Calculated properties

- the aqueous cleavage of the Al-As bond of Al(OH)2(H2O)-AsH2 (a cluster model of AlAs) by H3PO4, 3 further explicit waters, etchant at 1 mol/L, an alternative to the lowest path found, direct path with no adduct: PBE0-D3(BJ)/SMD//B3LYP-D4 (remark: this method missed its lab check; the metal has fewer neighbors than in many solids, so may react far more easily than its film; the metal may hold too few waters; ωB97M-V's barriers on metals are below measured ones) Δ‡G at 25 °C (greatest increase from the reactants or any preceding local minimum) 41.2 kJ/mol
- reaction of SiF3–NHCH3 (model compound for SiCN) with HF and the H3O⁺ ion that cleaves the Si–N linkage in water, explicit solvation by 3 extra waters, 1 molar etchant in preassociated form, associative channel, distinct from the lowest channel identified: DLPNO-CCSD(T)/CBS//B3LYP-D4 plus ωB97M-V/SMD solvation (remark: this method missed its lab check; ωB97M-V's Si-N barriers are far below those from measured etch rates) Δ‡G at 25 °C (greatest increase from the reactants or any preceding local minimum) 74.9 kJ/mol
- the aqueous cleavage of the Si-O bond of Si(OH)2F-OSiH3 (a cluster model of SiO2) by HF, 2 further explicit waters, etchant at 1 mol/L, associative path: DLPNO-CCSD(T)/CBS//B3LYP-D4 plus ωB97M-V/SMD solvation (remark: this method missed its lab check) Δ‡G at 25 °C (greatest increase from the reactants or any preceding local minimum) 58.1 kJ/mol, per-bond log10 TST rate (rate in s⁻¹) for 1 M etchant at T = 25 °C 2.6
- B(NH2)2–NHB(NH2)2 cluster model of boron nitride with its B–N bond cleaved by acid hydrolysis with H3O⁺ in aqueous solution, 3 additional explicit water molecules, 1 M etchant, associative mechanism: ωB97M-V/SMD//B3LYP-D4 (remark: this method missed its lab check; probably overstates the barrier, as another protonated group would leave first) Δ‡G at 25 °C (greatest increase from the reactants or any preceding local minimum) 50.2 kJ/mol, per-bond log10 TST rate (rate in s⁻¹) for 1 M etchant at T = 25 °C 4.0
- aqueous Ge–N bond cleavage by HF and H3O⁺ in the GeF3-NH2 cluster model of an oxidized germanium nitride surface, associative mechanism, 3 additional explicit waters, preformed etchant complex at 1 mol/L: PBE0-D3(BJ)/SMD//B3LYP-D4 (remark: this method missed its lab check) Δ‡G at 25 °C (greatest increase from the reactants or any preceding local minimum) 98.4 kJ/mol, log₁₀(k_TST/s⁻¹) per bond (25 °C, [preassociated etchant] = 1 M) -4.4
- aqueous cleavage of the Si-O bond of Si(NH2)(OH)2-OSiH3 (a cluster model of silicon oxynitride) by HO2⁻ (keeping its O-O bond), 3 additional explicit water molecules, 1 M etchant, associative mechanism: PBE0-D3(BJ)/SMD//B3LYP-D4 (remark: this method missed its lab check) Δ‡G at 25 °C (greatest increase from the reactants or any preceding local minimum) 51.7 kJ/mol, per-bond log10 TST rate (rate in s⁻¹) for 1 M etchant at T = 25 °C 3.7
- cleavage of the Sn–O bond by aqueous OH⁻ in the Sn(OH)2F-OSn(OH)3 cluster model of SnO2, 3 more waters included explicitly, 1 mol dm⁻³ etchant, proceeds by hydrolysis: r2SCAN-D4/SMD//B3LYP-D4 (remark: this method missed its lab check; the metal has fewer neighbors than in many solids, so may react far more easily than its film; the metal may hold too few waters; ωB97M-V's barriers on metals are below measured ones; forms with a further bridge, which can be much lower, were left out) Δ‡G at 25 °C (greatest increase from the reactants or any preceding local minimum) 48.0 kJ/mol, per-bond log10 TST rate (rate in s⁻¹) for 1 M etchant at T = 25 °C 4.4
- H3PO4-facilitated water attack on cluster-modeled SiGe (Si(GeH3)3-OH) with Si-O bond rupture in an aqueous medium, with 3 extra explicit water molecules and 1 M etchant, via a direct route with no adduct, other than the lowest route identified: ωB97M-V/C-PCM//B3LYP-D4 (remark: this method missed its lab check) Δ‡G at 25 °C (greatest increase from the reactants or any preceding local minimum) 99.0 kJ/mol
- acidic hydrolytic cleavage of the Zr-O bond joining ZrF3 and OSi(OH)3 by H3O⁺ in aqueous solution, as a cluster model of zirconium silicate, 3 more waters included explicitly, 1 mol dm⁻³ etchant, proceeds by hydrolysis: PBE0-D3(BJ)/SMD//B3LYP-D4 (remark: this method missed its lab check; B3LYP-D4 and ωB97M-V disagree, so the saddle may be misplaced; the metal has fewer neighbors than in many solids, so may react far more easily than its film; the metal may hold too few waters; ωB97M-V's barriers on metals are below measured ones; forms with a further bridge, which can be much lower, were left out) Δ‡G at 25 °C (greatest increase from the reactants or any preceding local minimum) 26.0 kJ/mol, per-bond log10 TST rate (rate in s⁻¹) for 1 M etchant at T = 25 °C 8.2
- wet-chemical Si-Si bond oxidation by aqueous peracetic acid in a Si(OH)3-SiH(SiH3)2 cluster representing silicon, 3 additional explicit water molecules, 1 M etchant, stepwise oxidation: ωB97M-V/C-PCM//B3LYP-D4 (remark: this method missed its lab check) Δ‡G at 25 °C (greatest increase from the reactants or any preceding local minimum) 76.3 kJ/mol, per-bond log10 TST rate (rate in s⁻¹) for 1 M etchant at T = 25 °C -0.6
- the aqueous cleavage of the Si-C bond of SiF3-CH2NH2 (a cluster model of a low-k film, as made or after a plasma) by HF, 3 further explicit waters, etchant at 1 mol/L, associative path: LC-ωPBE-D3(BJ)/SMD//B3LYP-D4 (remark: this method missed its lab check) maximum Gibbs energy rise from the reactants or any on- or off-path minimum to a later transition state at 25 °C 119.8 kJ/mol, per-bond log10 TST rate (rate in s⁻¹) for 1 M etchant at T = 25 °C -8.2
- the aqueous cleavage of the Hf-O bond of Hf(OH)F2-OHf(OH)3 (a cluster model of HfO2) by acid hydrolysis with H3O⁺, 3 further explicit waters, etchant at 1 mol/L, hydrolysis: PBE0-D3(BJ)/SMD//B3LYP-D4 (remark: this method missed its lab check; the metal has fewer neighbors than in many solids, so may react far more easily than its film; the metal may hold too few waters; ωB97M-V's barriers on metals are below measured ones; forms with a further bridge, which can be much lower, were left out) Δ‡G at 25 °C (greatest increase from the reactants or any preceding local minimum) 62.8 kJ/mol, per-bond log10 TST rate (rate in s⁻¹) for 1 M etchant at T = 25 °C 1.8
- the aqueous cleavage of the Ge-Si bond of GeH2(SiH3)-SiH3 (a cluster model of SiGe) by OH⁻, 2 further explicit waters, etchant at 1 mol/L, direct path with no adduct: ωB97M-V/SMD//B3LYP-D4 (remark: this method missed its lab check; ωB97M-V's barriers for Ge and SiGe are far above those from measured etch rates) Δ‡G at 25 °C (greatest increase from the reactants or any preceding local minimum) 104.1 kJ/mol, per-bond log10 TST rate (rate in s⁻¹) for 1 M etchant at T = 25 °C -5.5, decimal logarithm of the second-order Eyring rate coefficient per bond in dm³ mol⁻¹ s⁻¹ at 25 °C and infinite dilution -5.5
- acid-hydrolytic rupture of the Si–N linkage of Si(OH)3-NHSiH3 (a molecular model of silicon nitride) by H3O⁺ in aqueous media, 2 additional explicit water molecules, 1 M etchant, associative mechanism: r2SCAN-D4/SMD//B3LYP-D4 (remark: this method missed its lab check; ωB97M-V's Si-N barriers are far below those from measured etch rates) Δ‡G at 25 °C (greatest increase from the reactants or any preceding local minimum) 31.1 kJ/mol, per-bond log10 TST rate (rate in s⁻¹) for 1 M etchant at T = 25 °C 7.4
- the aqueous cleavage of the Ge-Ge bond of GeH(GeH3)2-GeH3 (a cluster model of germanium) by NH2O⁻, 3 further explicit waters, etchant at 1 mol/L, direct path with no adduct: PBE0-D3(BJ)/SMD//B3LYP-D4 (remark: this method missed its lab check; ωB97M-V's barriers for Ge and SiGe are far above those from measured etch rates) Δ‡G at 25 °C (greatest increase from the reactants or any preceding local minimum) 128.7 kJ/mol, per-bond log10 TST rate (rate in s⁻¹) for 1 M etchant at T = 25 °C -9.7
- GeH2(GeH3)-GeH3 + H2O2 reaction in water (Ge–Ge bond oxidation, Ge cluster model), one-step oxidation, [etchant] = 1 M, 4 extra explicit H2O: LC-ωPBE-D3(BJ)/SMD//B3LYP-D4 (remark: this method missed its lab check; ωB97M-V's barriers for Ge and SiGe are far above those from measured etch rates) Δ‡G at 25 °C (greatest increase from the reactants or any preceding local minimum) 189.1 kJ/mol, per-bond log10 TST rate (rate in s⁻¹) for 1 M etchant at T = 25 °C -20.3